When interstitial C in 2H-MoSe2 [P63/mmc] is calculated with r²SCAN+rVV10 with HSE06 band edges (remark: a lower state may be missing; such peaks were too low in GaN), the emission peak if radiative (hole capture at charge -1) is 0.37 eV.

When the Si(i) defect in tetragonal O2Zr is calculated with r²SCAN with HSE06 band edges (remark: a lower state may be missing; the guest may have taken a host atom's site; such peaks were too low in GaN), the emission peak if radiative (hole capture at charge 0) is 3.76 eV.

When the Mo(i) defect in ferroelectric orthorhombic HfO2 is calculated with r²SCAN with HSE06 band edges (remark: a lower state may be missing; such peaks were too low in GaN), the emission peak if radiative (hole capture at charge +1) is 2.42 eV.

When the As(Y) defect in cubic O3Y2 (site 8a, first coordination shell 6 × O, average site–O distance 2.28 Å) is calculated with r²SCAN with HSE06 band edges (remark: such peaks were too low in GaN), the emission peak if radiative (hole capture at charge -2) is 2.84 eV.

When the Zn(W) defect in 2H-S2W is calculated with r²SCAN+rVV10 with HSE06 band edges (remark: a lower state may be missing; such peaks were too low in GaN), the emission peak if radiative (hole capture at charge -2) is 1.03 eV.

We ran r²SCAN with HSE06 band edges on the Re(Sc) defect in ordered Sc0.125Al0.875N [#8] (alloy with ordered site occupancies) (remark: such peaks were too low in GaN) and found that its emission peak if radiative (hole capture at charge +1) is 2.04 eV.

We ran r²SCAN with HSE06 band edges on P on O's site in ferroelectric LiNbO3 [R3c] (remark: such peaks were too low in GaN; this method missed its lab check on levels) and found that its emission peak if radiative (hole capture at charge -1) is 2.51 eV.

We ran r²SCAN with HSE06 band edges + a polaron self-interaction correction on the Zn(i) defect in O6Pb2TiZr [#160] (remark: a lower state may be missing; a charge may not be stable; such peaks were too low in GaN) and found that its emission peak if radiative (hole capture at charge +1) is 2.55 eV.

We ran r²SCAN with HSE06 band edges on the Sb(Zn) defect in GaInO4Zn [#160] (remark: an unsure finite-size correction; a charge may not be stable; such peaks were too low in GaN) and found that its emission peak if radiative (hole capture at charge +2) is 1.26 eV.

When the Mo(i) defect in rutile (O2Ti) is calculated with r²SCAN with HSE06 band edges (remark: a lower state may be missing; the guest may have taken a host atom's site; an unsure finite-size correction; such peaks were too low in GaN), the emission peak if radiative (hole capture at charge +5) is 1.57 eV.

When the W(Ca) defect in cubic CaF2 is calculated with r²SCAN with HSE06 band edges (remark: such peaks were too low in GaN), the emission peak if radiative (hole capture at charge +1) is 2.90 eV.

When the F(C) defect in 4H-CSi [#186] (Wyckoff 2b site, 4-fold coordinated by Si, mean neighbour distance 1.88 Å) is calculated with r²SCAN with HSE06 band edges (remark: a charge may not be stable; such peaks were too low in GaN), the emission peak if radiative (electron capture at charge +2) is 1.13 eV.